PBEsol predicts that Al on the Si site at the coincidence interface between tetragonal MoSi2(110) and Ti-terminated TiN(111) (0.71 nm² of interface per solute atom, surface cell ratio 4:9, relative rotation 0.1°, residual TiN strain 0.9% / 0.6%) (remark: not checked against measurements; an idealized interface, with no sites tried inside the TiN) has a solute segregation energy to the energetically preferred site from a substitutional site in bulk MoSi2 (negative if bound) of 0.02 eV.